Computed values

Within PBEsol, orthorhombic BiPb<sub>2</sub>TaO<sub>6</sub> (Pmm2) is found to have a lowest optical phonon at the zone centre (negative if imaginary) of -134.9 cm⁻¹. Ge3SiO8 (R-3) (+1.2% biaxial strain in the (0001) plane) was studied in PBEsol, where its lowest optical phonon at the zone centre (negative if imaginary) equals 176.9 cm⁻¹, its mean electronic relative permittivity equals 5.325 and its long-wavelength refractive index (mean over directions) equals 2.308. PtInTl (F-43m) was studied in LDA, where its lowest optical phonon at the zone centre (negative if imaginary) equals 118.3 cm⁻¹. Within PBE, CuPt-ordered In2PAs (R3m) (-1% uniaxial strain along [0001]) is found to have a lowest optical phonon at the zone centre (negative if imaginary) of 46.60 cm⁻¹. Within PBE+D3(BJ), rhombohedral Al<sub>4</sub>TeSe<sub>2</sub>S (R3m) is found to have a lowest optical phonon at the zone centre (negative if imaginary) of 22.27 cm⁻¹. A sheet of stannous selenide (SnSe) (isotropic in-plane strain of +1.5%) was studied in MACE-MPA-0 (machine-learned potential), where its lowest optical phonon at the zone centre (negative if imaginary) equals 42.91 cm⁻¹. monoclinic CuCo<sub>6</sub>Ni (Pm) was studied in PET-OMat-S (machine-learned potential), where its lowest optical phonon at the zone centre (negative if imaginary) equals 91.45 cm⁻¹. Within MACE-MPA-0 (machine-learned potential), hexagonal Nb<sub>2</sub>W<sub>3</sub>C<sub>2</sub>N<sub>3</sub> (P-6m2) is found to have a lowest optical phonon at the zone centre (negative if imaginary) of 53.51 cm⁻¹. Within LDA, a sheet of germanium(II) selenide (GeSe) (isotropic in-plane strain of -2%) is found to have a lowest optical phonon at the zone centre (negative if imaginary) of 76.12 cm⁻¹. tetragonal Mg<sub>7</sub>La (P4/mmm) (under biaxial strain of -1% in the (001) plane) was studied in PBEsol, where its lowest optical phonon at the zone centre (negative if imaginary) equals 80.46 cm⁻¹. cubic SnSi<sub>7</sub> (P-43m) (+1.5% strain along the [110] axis, no transverse cell relaxation) was studied in GFN1-xTB (tight binding), where its lowest optical phonon at the zone centre (negative if imaginary) equals 73.39 cm⁻¹. Within PBEsol, monoclinic Mg<sub>3</sub>Al<sub>2</sub>N<sub>4</sub> (C2/c) (under biaxial strain of -0.75% in the (010) plane) is found to have a lowest optical phonon at the zone centre (negative if imaginary) of 168.3 cm⁻¹, a mean electronic relative permittivity of 4.891 and a long-wavelength refractive index (mean over directions) of 2.212. GaB3N2As2 (Pmm2) was studied in rVV10, where its lowest optical phonon at the zone centre (negative if imaginary) equals -256.7 cm⁻¹. Within SevenNet-l3i5 (machine-learned potential), hexagonal LiNbBr<sub>3</sub> (P6<sub>3</sub>/mmc) (remark: doubtful: it relaxed to a cell whose proportions differ from the given one's by over 8%) is found to have a lowest optical phonon at the zone centre (negative if imaginary) of -164.5 cm⁻¹. TaNbP2 (Pc) (+2% biaxial strain in the (001) plane, other dimensions held) was studied in PET-OMat-S+D3(BJ) (machine-learned potential), where its lowest optical phonon at the zone centre (negative if imaginary) equals 126.3 cm⁻¹. hexagonal InAl<sub>3</sub>C<sub>3</sub> (P-6m2) was studied in PET-MAD-S 1.6 (machine-learned potential), where its lowest optical phonon at the zone centre (negative if imaginary) equals 94.02 cm⁻¹. Within SevenNet-0 (machine-learned potential), SrPbZr2O6 (I-42m) is found to have a lowest optical phonon at the zone centre (negative if imaginary) of -97.88 cm⁻¹. cubic Ru<sub>5</sub>Cu<sub>3</sub> (Im-3m) was studied in SevenNet-l3i5 (machine-learned potential), where its lowest optical phonon at the zone centre (negative if imaginary) equals -96.50 cm⁻¹. Within PBEsol, cubic magnesium methanide (Mg<sub>2</sub>C) (Fm-3m) is found to have a lowest optical phonon at the zone centre (negative if imaginary) of 375.8 cm⁻¹, a mean electronic relative permittivity of 8.804, a long-wavelength refractive index (mean over directions) of 2.967 and a birefringence (extraordinary less ordinary index) of 0.000. tetragonal B<sub>3</sub>P<sub>2</sub>As (I-4m2) (-0.5% [100] uniaxial strain) was studied in GFN1-xTB (tight binding), where its lowest optical phonon at the zone centre (negative if imaginary) equals 190.7 cm⁻¹. Within CHGNet 0.3.0 (machine-learned potential), a sheet of GeSSe (uniaxial strain ε<sub>yy</sub> = +2.4%, y in-plane and ⊥ shortest lattice vector) is found to have a lowest optical phonon at the zone centre (negative if imaginary) of -37.96 cm⁻¹. Within SevenNet-l3i5 (machine-learned potential), rhombohedral Ca<sub>6</sub>ZnCoTi<sub>2</sub>O<sub>12</sub> (R32) is found to have a lowest optical phonon at the zone centre (negative if imaginary) of 81.84 cm⁻¹. Within PBE, CuAu-ordered InGaSb<sub>2</sub> (P-4m2) is found to have a lowest optical phonon at the zone centre (negative if imaginary) of 43.24 cm⁻¹. orthorhombic B<sub>8</sub>N<sub>6</sub>PAs (Pmm2) was studied in GFN1-xTB (tight binding), where its lowest optical phonon at the zone centre (negative if imaginary) equals -319.9 cm⁻¹. Within PBE, tetragonal Y<sub>2</sub>RhZn (P4/mmm) is found to have a lowest optical phonon at the zone centre (negative if imaginary) of 91.04 cm⁻¹. Co2RuSi6 (Immm) was studied in MACE-MPA-0 (machine-learned potential) (remark: doubtful: it relaxed to a cell whose proportions differ from the given one's by over 8%), where its lowest optical phonon at the zone centre (negative if imaginary) equals 79.05 cm⁻¹. Within PBEsol, F6Rb2Th (P-62m) is found to have a lowest optical phonon at the zone centre (negative if imaginary) of 46.03 cm⁻¹, a mean electronic relative permittivity of 2.416, a long-wavelength refractive index (mean over directions) of 1.554 and a birefringence (extraordinary less ordinary index) of 0.035. Within PET-OMat-S (machine-learned potential), Zr2TiN3 (Immm) is found to have a lowest optical phonon at the zone centre (negative if imaginary) of 151.6 cm⁻¹. Within PET-OMAD-S (machine-learned potential), orthorhombic In<sub>2</sub>Ga<sub>2</sub>N<sub>3</sub>Sb (Amm2) is found to have a lowest optical phonon at the zone centre (negative if imaginary) of 58.01 cm⁻¹. MnPtNi2 (Cmmm) was studied in MACE-MPA-0 (machine-learned potential) (remark: not the ground state), where its lowest optical phonon at the zone centre (negative if imaginary) equals 86.50 cm⁻¹. orthorhombic MnFePt<sub>2</sub>Ni<sub>4</sub> (Pmm2) was studied in PET-OMat-S (machine-learned potential), where its lowest optical phonon at the zone centre (negative if imaginary) equals 97.98 cm⁻¹. Within MACE-MPA-0 (machine-learned potential), tetragonal Hg<sub>3</sub>S<sub>2</sub>Te (I4/mmm) is found to have a lowest optical phonon at the zone centre (negative if imaginary) of -52.38 cm⁻¹.